crystal	symmetry	system	functional	average volume per atom [A^3/atom]
trigonal NaCaLaF<sub>6</sub>	P3	-	DFT (LDA)	12.5
monoclinic CdHgTeSe	Cm	-	DFT (LDA)	30.6
GaGeSb2	R-3m	-	DFT (LDA)	22.9
triclinic Sc<sub>3</sub>CuO<sub>6</sub>	P-1	biaxially strained by +1.5% in the (010) plane	DFT-r2SCAN	11.0